Simulation summary

## AgCuHgSiS₄ (space group #82)
PET-OMAD-S+D3(BJ) (machine-learned potential) results
formation energy per atom: -0.45 eV per atom

## HfVSe2Te2 (space group P3m1), at 1.5 GPa
r²SCAN results
total magnetic moment per atom: 0.21 μB/atom

## Co₉ZnGa₂ (space group #123), under 12 GPa pressure
PBEsol results
average volume per atom: 10.5 Å³/atom

## BeCd₂SSe₂ (space group #8)
r²SCAN results
me*: 0.17 m_0

## Zr₃Sn (space group #82)
BEEF-vdW results
formation energy per atom: -0.30 eV per atom

## CaSbNO₂ (space group #140)
r²SCAN results
mh* (harmonic average over directions): 2.574 m_0

## KOsOBr₄ (space group #12)
r²SCAN+D3(BJ) results
average volume per atom: 25.2 Å³/atom

## CaAu₄Ag₂ (space group #139)
PET-OMAD-S (machine-learned potential) results
B0: 107 GPa